Within HSE06, Li4 S1 Se1 (R-3m, No. 166) is found to have a calculated smallest direct gap of 4.559 eV.
Al1 Ga1 In3 N5 (R3m, No. 160) (+3% biaxial strain in the (10-10) plane) was studied in HSE06, where its calculated smallest direct gap equals 0.949 eV, its strain energy E_s equals 22.37 meV/atom and its mean in-plane stress σ_∥ (positive = tensile) equals 8.570 GPa.
Within mBJ, Cd1 In2 O6 Pb1 (R-3, No. 148) is found to have a calculated smallest direct gap of 1.710 eV.
Within HSE06+D3, Ag1 Ca1 I1 Se1 (R-3m, No. 166) is found to have a calculated smallest direct gap of 2.551 eV.
K3 Nb2 O8 Sc1 (P-3m1, No. 164) (on the lattice of K3LuNb2O8) was studied in HSE06, where its calculated smallest direct gap equals 5.738 eV.
Hf1 O6 Pb2 Sn1 (Imm2, No. 44) was studied in TASK, where its calculated smallest direct gap equals 3.175 eV.
Ga4 Hg1 P4 Te1 (R3m, No. 160) (on the lattice of HgGa4P4Se) was studied in HSE06, where its calculated smallest direct gap equals 0.498 eV.
Within WC, As2 Ba1 Ca2 (P-3m1, No. 164) (on the lattice of BaCa2P2) is found to have a calculated smallest direct gap of 1.348 eV.